Task: estimate the r²SCAN+rVV10 result for perovskite YScO3(100) with a cubic SrTiO3(110) overlayer.
Answer: work of separation 2.89 J/m², shortest distance across 1.97 Å and interface dipole 0.33 eV

Q: What does a dielectric-dependent hybrid + spin-orbit coupling give for Ba0.5Ca0.5TiO3/La0.5Y0.5Al0.25Sc0.75O3 on SrTiO3(001)?
A: The hole barrier from the first layer into the second is 0.167 eV, the calculated first layer's gap is 3.390 eV and the calculated second layer's gap is 6.432 eV.

Q: What does r²SCAN+rVV10 give for monoclinic Bi2Se3O10(100) with a mullite-type Bi2Al4O9(001) overlayer?
A: The work of separation is 0.59 J/m², the shortest distance across is 1.83 Å and the interface dipole is -2.45 eV.

Task: estimate the r²SCAN with HSE06 band edges result for the AuIn2–AlGaN2(000-1) interface (remark: this method failed its lab check).
Answer: electron barrier 2.93 eV and hole barrier 1.25 eV